First-principles data

Task: estimate the r²SCAN+rVV10 result for c-BN(110) on top of trigonal Li$_{2}$CeN$_{2}$(10$\bar{1}$1).
Answer: interfacial work of separation 1.15 J/m², shortest film–substrate distance 1.45 Å and interface dipole potential 2.56 eV

Task: estimate the r²SCAN+rVV10 result for R-3 Pd20Te7(11-20) on P4/nmm ZrS(001).
Answer: interfacial work of separation 1.12 J/m², shortest film–substrate distance 2.36 Å and contact potential 1.41 eV

Task: estimate the r²SCAN+rVV10 result for Pt(111)/Nb$_{2}$C(01$\bar{1}$1) (anti-CdI2 structure) (remark: this method failed its lab check).
Answer: interfacial work of separation 4.53 J/m², W$_{adh}$ (upper limit 2 × metal surface energy) 4.20 J/m² and equilibrium contact angle 0 degrees

Q: What does r²SCAN+rVV10 give for Ni(001)/OsO$_{2}$(101) (rutile structure)?
A: The interfacial work of separation is 2.92 J/m², the W$_{adh}$ (upper limit 2 × metal surface energy) is 2.92 J/m², the equilibrium contact angle is 90 degrees and the interfacial separation is 1.47 Å.